First-principles data

Compound	System	Functional	Remark	Magnitude of the electrostatic potential step across a lone α-In2Se3 layer on this lattice [V]	2D elastic stiffness c11 (single layer) [N/m]	2D elastic stiffness c12 (single layer) [N/m]
monolayer α-In2Se3 (tetrahedral side up) sliding over monolayer α-In2Se3 (tetrahedral side down) from the AbBcA BaCcB to the AbBcA CbAaC configuration	at -1% biaxial strain, sites lettered from the bottom, anions in capitals	r²SCAN+rVV10	not checked against measurements	1.379	80.3	33.8